DFT results

Ti<sub>4</sub>CO<sub>5</sub> in C2/m, (100) facet, film 6.1 angstroms in thickness | OFR2 | vacuum work function 3.0 eV
CaRuC in P4/nmm | PET-MAD-S 1.6 (machine-learned potential) | mean atomic volume 19 Å3/atom
Mg<sub>2</sub>Cd<sub>4</sub>Se<sub>3</sub>S<sub>2</sub>Te in Cm | hybrid DFT (HSE06) | mean separation ⟨d⟩ between selenium and its 4 closest neighbors 2.644 Å | mean separation ⟨d⟩ between sulfur and its 4 closest neighbors 2.543 Å
Sc<sub>3</sub>Rh<sub>4</sub>Zn in R-3m | DFT-PBEsol (remark: doubtful: the k-mesh, or the interpolation on it, may be too coarse) | electronic density of states near the Fermi level (within about 0.4 eV) 0.320 states/eV per atom
hafnium lead carbide MAX phase, Si substituting for C, 1/8 substitution | SevenNet-l3i5 (machine-learned potential) | substitution energy 1.7 eV
KNaMnH6 in F-43m | DFT (r2SCAN) | electron effective mass m* 1.96 m_0
KScSe2 in R-3m, (11-20) surface, 5.9 Å film | hybrid DFT (HSE06) | computed minimum vertical band gap 2.234 eV
SnGe2Te3 in Cm, Ga substituting for Ge (site 4 of 4), 1 in 12 | DFT (r2SCAN) | a 7.840 Å | lattice parameter b 4.268 Å | c 21.11 Å | average nearest-neighbor distance at the 6-coordinate dopant site 3.076 Å | volume change per atom -1.324 %
Hf<sub>2</sub>ZrC<sub>2</sub>N in P-3m1 | PET-MAD-S 1.6 (machine-learned potential) | mean atomic volume 12 Å3/atom
NaCNS in Pnma, (110) facet, film 9.6 angstroms in thickness | DFT-PBEsol | surface energy 0.2 J/m2
zirconium silicate (ZrSiO<sub>4</sub>) in I4<sub>1</sub>/amd, Lu substituting for Zr, 1/8 substitution | DFT-PBEsol (remark: doubtful) | M<sub>tot</sub> per cell 0.325 Bohr magnetons | maximum spin magnetic moment on a single atom 0.013 Bohr magnetons
Rh<sub>4</sub>Ni<sub>5</sub> in I4/mmm, (100) facet, film 7.7 angstroms in thickness | DFT (r2SCAN) | net magnetization 1.0 μB per atom
CoIn in P6/mmm, (10-11) facet, film 10.4 angstroms in thickness | HISS | electronic density of states near the Fermi level (within about 0.2 eV) 0.235 states/eV per atom | DOS spin polarization near E<sub>F</sub> 9.13 % | maximum spin magnetic moment on a single atom 1.902 Bohr magnetons
Pt2RhSc in C2/m, no. 12 | hybrid DFT (HSE06) | mean atomic volume 15 Å3/atom
Cs<sub>2</sub>TlCl<sub>5</sub> in I4mm | SOGGA | direction-averaged hole mass m<sub>h</sub> (harmonic mean) 2.507 m_0
scheelite-type LiBiF<sub>4</sub> | hybrid DFT (HSE06) | a 5.288 Å | c 11.25 Å; vs measured: a = 5.264, c = 11.26 Å (scheelite)
Fe2IrRh6 in C2/m, (001) surface, 12.9 Å film | DFT-PBEsol | surface energy 2.5 J/m2
Zr<sub>3</sub>AlC<sub>2</sub> MAX phase, Ca substituting for Zr (6-fold site), 1/18 substitution | r2SCAN+SOC | electronic density of states near the Fermi level (within about 0.4 eV) 0.293 states/eV per atom
Y<sub>3</sub>C<sub>2</sub> in R-3m, (11-20) facet, film 5.4 angstroms in thickness | hybrid DFT (HSE06) (remark: doubtful: it includes the strain energy of another functional's geometry) | surface energy 1.6 J/m2
FeB-type titanium monosilicide in Pnma, Sb substituting for Ti, 1/16 substitution | DFT-PBEsol | electronic density of states near the Fermi level (within about 0.4 eV) 0.482 states/eV per atom
VIr2Al8 in Immm, Ge substituting for Al (next to 7 Al, 3 Ir and 1 V), 1 in 32 | r2SCAN-L (remark: doubtful: it includes the strain energy of another functional's geometry) | substitution energy 1.0 eV
CoPt<sub>2</sub>Ni<sub>2</sub> in R3m | EAM (force field) (remark: without LO-TO splitting) | ω<sub>max</sub>(Γ) 293 cm-1
PuRu2Si2 in I4/mmm, (100) surface, 8.2 Å film | DFT (r2SCAN) (remark: doubtful: it includes the strain energy of another functional's geometry) | surface energy 2.3 J/m2
Ca4MgTe5 in R-3m, (11-20) surface, 6.6 Å film | PET-MAD-S 1.6 (machine-learned potential) | surface energy 0.7 J/m2